DFT results

* Sn₂MoNb₅ (space group P4̄m2): HSE06 density of states within about 0.4 eV of the Fermi level 0.801 states/eV per atom
* TiZr₄HfSc₂ (space group P4/mmm), neutral Ti(Sc) (next to 4 Ti and 8 Zr), supercell of 32 atoms: TASK density of states within about 0.4 eV of the Fermi level 1.276 states/eV per atom
* Mo₃Zr₂Si₄ (space group P2₁/c), neutral V(Mo) (14-fold site), supercell of 36 atoms: r²SCAN density of states within about 0.4 eV of the Fermi level 0.499 states/eV per atom
* Nb₂Hf₄C₃N₃ (space group P2/m), neutral V(Hf) (site 1 of 2), supercell of 24 atoms: r2SCAN+D3(BJ) density of states within about 0.4 eV of the Fermi level 0.261 states/eV per atom
* SnZn₃Y₄ (space group R3̄m), Cd(Sn), with 14.3% cadmium: r²SCAN density of states within about 0.4 eV of the Fermi level 0.633 states/eV per atom
* ordered W₂.₅Mo₂.₅Ge₃ (space group P1), neutral W(Mo) (6-fold site), supercell of 32 atoms: LDA density of states within about 0.4 eV of the Fermi level 0.650 states/eV per atom
* TaZr₂Si₂ (space group P4/mbm): LAK density of states within about 0.4 eV of the Fermi level 0.422 states/eV per atom
* Zn₂La₃Sr (space group P4/mmm), Cu(Zn), 1 of 8 replaced: BEEF-vdW density of states within about 0.4 eV of the Fermi level 1.306 states/eV per atom, largest spin moment on one atom 0.003 μB
* AuTi₃N (space group Pm3̄m), neutral V(Au), supercell of 35 atoms: r2SCAN+rVV10 density of states within about 0.4 eV of the Fermi level 0.776 states/eV per atom, spin polarisation near the Fermi level 23.30 %, net spin moment of the cell 6.372 μB, largest spin moment on one atom 0.276 μB
* SnScTe (space group P4/nmm): r2SCAN+SOC density of states within about 0.4 eV of the Fermi level 0.452 states/eV per atom
* Zn₃MgBa₂Si₄ (space group P4̄m2), Pb(Si) (site 1 of 3), with 25% lead: r2SCAN+SOC density of states within about 0.4 eV of the Fermi level 0.182 states/eV per atom
* Ir₄Mo₁₁Cd (space group Immm), closely spaced dopants: r²SCAN density of states within about 0.4 eV of the Fermi level 0.955 states/eV per atom